Computed values

| formula | system | functional | remark | result |
|---|---|---|---|---|
| aqueous cleavage of the Si-O bond of Si(CH2Cl)(OH)2-OSiH3 (a cluster model of a low-k film or a silane's monolayer) by F⁻ | 3 further explicit waters, etchant at 1 mol/L, associative path | LC-ωPBE-D3(BJ)/SMD//B3LYP-D4 | this method missed its lab check | G_rel of the reactant complex (RC) at 25 °C, with the infinitely separated reactants set to zero 17.9 kJ mol⁻¹; activation free energy from the separated reactants to the first transition state (Si–F bond formation) at 25 °C 51.0 kJ mol⁻¹; Gibbs free energy change for forming the intermediate adduct from the separated reactants at 25 °C 38.6 kJ mol⁻¹; Gibbs free energy of TS2 (Si–O bond cleavage) relative to the separated reactants at 25 °C 73.9 kJ mol⁻¹; G(product complex) − G(separated reactants) at 25 °C 44.7 kJ mol⁻¹ |
| hydrolytic Ge–F scission in Ge(OH)₃-F by H₃O⁺ under acidic aqueous conditions | 3 further explicit waters, etchant at 1 mol/L, associative path | r2SCAN-D4/SMD//B3LYP-D4 | this method missed its lab check; probably too high, as the hydronium must stay beside the bond | G_rel of the reactant complex (RC) at 25 °C, with the infinitely separated reactants set to zero 25.5 kJ mol⁻¹; activation free energy from the separated reactants to the first transition state (Ge–O bond formation) at 25 °C 35.1 kJ mol⁻¹; Gibbs free energy change for forming the intermediate adduct from the separated reactants at 25 °C 25.0 kJ mol⁻¹; Gibbs free energy of TS2 (Ge–F bond cleavage with 2 H transfers) relative to the separated reactants at 25 °C 56.2 kJ mol⁻¹; G(product complex) − G(separated reactants) at 25 °C 33.7 kJ mol⁻¹ |
| aqueous-phase scission of the silicon–germanium bond in SiH(OH)₂-GeH₃ (a molecular model for SiGe) by the HF₂⁻ ion | 3 further explicit waters, etchant at 1 mol/L, associative path | ωB97M-V/C-PCM//B3LYP-D4 | this method missed its lab check | G_rel of the reactant complex (RC) at 25 °C, with the infinitely separated reactants set to zero 11.2 kJ mol⁻¹; activation free energy from the separated reactants to the first transition state (Si–F bond formation) at 25 °C 52.2 kJ mol⁻¹; Gibbs free energy at 25 °C of adduct intermediate Int1 referenced to the infinitely separated reactants 21.1 kJ mol⁻¹; Gibbs free energy of TS2 (Si–Ge bond cleavage) relative to the separated reactants at 25 °C 27.9 kJ mol⁻¹; ΔG of the second intermediate vs. separated reactants (bond broken, new group bound to the center, 25 °C) 4.9 kJ mol⁻¹; relative free energy of TS3 (3 H transfers, 25 °C, isolated reactants = 0) 16.3 kJ mol⁻¹ |
| aqueous Ti–O hydrolysis (cluster: Ti(OH)₃-OTi(OH)₃, model for: TiO₂, reagent: H2O, assisting species: NH₃) | 3 further explicit waters, etchant at 1 mol/L, hydrolysis | PBE0-D3(BJ)/SMD//B3LYP-D4 | this method missed its lab check; includes the metal's uptake of water; the metal may hold too few waters; forms with a further bridge, which can be much lower, were left out | G_rel of the reactant complex (RC) at 25 °C, with the infinitely separated reactants set to zero -17.1 kJ mol⁻¹; G(TS) − ΣG(isolated reactants) for Ti–O bond cleavage at 25 °C 27.9 kJ mol⁻¹; G(product complex) − G(separated reactants) at 25 °C 4.1 kJ mol⁻¹ |
| wet-etch step in which OH⁻(aq) breaks the Si-Si bond of Si(GeH₃)₂(OH)-SiH₃ (cluster model of SiGe) | 3 further explicit waters, etchant at 1 mol/L, associative path | ωB97M-V/C-PCM//B3LYP-D4 | this method missed its lab check | G_rel of the reactant complex (RC) at 25 °C, with the infinitely separated reactants set to zero -16.8 kJ mol⁻¹; activation free energy from the separated reactants to the first transition state (Si–O bond formation) at 25 °C 30.7 kJ mol⁻¹; Gibbs free energy at 25 °C of adduct intermediate Int1 referenced to the infinitely separated reactants -7.5 kJ mol⁻¹; ΔG(separated reactants → TS2) for Si–Si bond cleavage at 25 °C 10.7 kJ mol⁻¹; ΔG of the second intermediate vs. separated reactants (bond broken, new group bound to the center, 25 °C) -9.1 kJ mol⁻¹; free energy of the third activated complex (H transfer) relative to the sum of the individual reactant free energies at 25 °C -6.7 kJ mol⁻¹ |
| the aqueous oxidation of the Si-Si bond of SiF3-Si(SiH3)3 (a cluster model of silicon) by HO2⁻ | 3 further explicit waters, etchant at 1 mol/L, multistep oxidation | ωB97M-V/C-PCM//B3LYP-D4 | this method missed its lab check | G_rel of the reactant complex (RC) at 25 °C, with the infinitely separated reactants set to zero 22.6 kJ mol⁻¹; Gibbs free energy change for forming the intermediate adduct from the separated reactants at 25 °C -65.2 kJ mol⁻¹; Gibbs energy of the second transition state relative to the separated reactants (2 Si-O bonds form, Si-Si breaks, O-O breaks and 2 H transfers, 25 °C) -27.7 kJ/mol; G(product complex) − G(separated reactants) at 25 °C -581.5 kJ mol⁻¹ |
| SiGeSn cluster model Si(SiH₃)(SnH₃)(OH)-H undergoing Si-H oxidation by aqueous HO₂⁻ | 3 further explicit waters, etchant at 1 mol/L, multistep oxidation | LC-ωPBE-D3(BJ)/SMD//B3LYP-D4 | this method missed its lab check | G_rel of the reactant complex (RC) at 25 °C, with the infinitely separated reactants set to zero -5.7 kJ mol⁻¹; activation free energy from the separated reactants to the first transition state (Si–O bond formation) at 25 °C 26.5 kJ mol⁻¹; Gibbs free energy change for forming the intermediate adduct from the separated reactants at 25 °C 10.2 kJ mol⁻¹; Gibbs energy of the second transition state relative to the separated reactants (H-O forms, Si-H breaks, O-O breaks and 2 H transfers, 25 °C) 88.2 kJ/mol; G(product complex) − G(separated reactants) at 25 °C -448.6 kJ mol⁻¹ |
| splitting of the Si–O linkage of Si(NH₂)(OH)₂-OSiH₃ (a molecular model of silicon oxynitride) by the F⁻ anion in aqueous media | 3 further explicit waters, etchant at 1 mol/L, associative path | r2SCAN-D4/SMD//B3LYP-D4 | this method missed its lab check | G_rel of the reactant complex (RC) at 25 °C, with the infinitely separated reactants set to zero 5.2 kJ mol⁻¹; activation free energy from the separated reactants to the first transition state (Si–F bond formation) at 25 °C 30.9 kJ mol⁻¹; Gibbs free energy change for forming the intermediate adduct from the separated reactants at 25 °C 19.5 kJ mol⁻¹; Gibbs free energy of TS2 (Si–O bond cleavage) relative to the separated reactants at 25 °C 49.9 kJ mol⁻¹; G(product complex) − G(separated reactants) at 25 °C -0.1 kJ mol⁻¹ |